Computed values

Calculations on a Ge vacancy near the SiO2/relaxed Si0.25Ge0.75(001) interface (6.1 Å into Si0.25Ge0.75 from interface 2, local environment 3 Ge + 1 Si) with r2SCAN meta-GGA (remark: one site in one model; shallow levels aren't counted; a nearby site is lower; a lower state of another sort isn't counted) yield a stable charge with the Fermi level at the VBM of Si0.25Ge0.75 of 0.00 e and a stable charge with the Fermi level at the CBM of Si0.25Ge0.75 of -2 e.